Computed values

Calculations on a C atom (bonded to 2 H and 2 C; 2.7 Å above the adsorbate-free surface's top heavy atom) of intact adsorbed Ru(EtCp)2 on clean cubic TaN(100) in a distorted geometry (coverage = 0.65/nm2) with r²SCAN on r²SCAN+rVV10 geometries (remark: the thin slab distorts; the surface is metastable, as it has a lower form; a lower magnetic state wasn't used; partly dissociated, with a bond stretched by over 18%; a bond of the surface opens) yield a C Bader charge (ground state) of 0.11 e, a Bader charge on C in the core-hole state, including the charge of the hole of -1.06 e and a ΔN_Bader of the adsorbate (core-hole state minus ground state, overestimates charge transfer) of 0.61.